Simulation summary

r2SCAN run on O vacancy with added H near the amorphous HfO2/amorphous InGaZn4O7 interface, 1.0 Å into the amorphous HfO2 from interface 1 (remark: one site in one model; shallow levels aren't counted; the passivant doesn't stay bonded at the defect; includes a wider rearrangement of the stack; its depth differs with its charge) finished: stable charge across the gap of amorphous InGaZn4O7 = 3 e
TASK run on Ga replacing Al near the interface of an amorphous Al2O3 layer on amorphous InGaZn4O7, 5.2 Å into the amorphous Al2O3 from interface 1, at a site bonded to 4 O (remark: one site in one model; shallow levels aren't counted) finished: stable charge across the gap of amorphous InGaZn4O7 = 0.00 e